First-principles data

crystal  space group  functional  result
monoclinic FeGaI6 (iron gallium iodide)  Cm  rev-vdW-DF2  largest local magnetic moment (spin contribution) 3.475 μB
tetragonal K3SiH7  P4/mbm  SevenNet-l3i5 (machine-learned potential)  elastic modulus C44 7.99 GPa; Poisson's ratio (Voigt–Reuss–Hill average) 0.180; polycrystalline longitudinal sound velocity 3.307 km s⁻¹; speed of sound (shear waves, polycrystal) 2.065 km s⁻¹; elastic-constant Debye temperature T_D 268.3 K